* NbB2 (niobium diboride) [P6/mmm], Os diffusion by exchange with a vacancy, on the Nb sublattice, in a pair with one Nb vacancy: r²SCAN (remark: not checked against measurements; the ideal crystal is unstable in this method; activation energies built on it missed their lab check) migration barrier within the (001) plane 4.54 eV, upper bound on the 3D migration barrier 7.36 eV, peak energy of the highest impurity–vacancy exchange step, measured from the most strongly bound impurity–vacancy pair 2.79 eV
* Os (osmium) [P63/mmc], isolated 0.65 nm thick (0001) slab, slab of 3 atomic layers, ordered H adlayer (7.7 atoms/nm²) on the top surface: RPBE on rescaled r²SCAN geometries (remark: not checked against measurements) surface binding energy per adsorbed H atom with respect to ½ H2 (negative if favourable, not ZPE-corrected) -0.28 eV
* HfZrO4 (HZO) [Pc], Ta-on-Hf substitution (TaHf), polar orthorhombic phase, Hf and Zr in alternate (001) planes, charge -1, spin 1, about C1 symmetry, nucleus: O with 2 Zr at 2.03 to 2.17 Å and 1 Hf at 2.10 Å, 3.57 Å from the atom with the most spin: HSE06 oxygen-17 hyperfine interaction tensor eigenvalue closest to zero -4.28 MHz, intermediate-magnitude principal value of the ¹⁷O hyperfine tensor -4.42 MHz, oxygen-17 hyperfine interaction tensor eigenvalue farthest from zero -7.54 MHz, core-polarization contribution to the ¹⁷O isotropic hyperfine coupling constant 0.65 MHz
* clean (110) surface of GaAs, C atom (bonded to 2 F and C, and to As of the surface) of intact adsorbed hexafluorobutadiene, surface concentration Γ = 0.74 nm⁻²: r²SCAN ΔSCF on r²SCAN+rVV10 geometries (remark: not checked against measurements) ΔBE(C 1s) vs. C bonded to 2 F and C in C4F6(g) -2.04 eV, ΔBE_initial-state(C 1s) vs. C bonded to 2 F and C in C4F6(g) 0.13 eV, final-state contribution to the C 1s core-level shift relative to C bonded to 2 F and C in gas-phase C4F6 -2.17 eV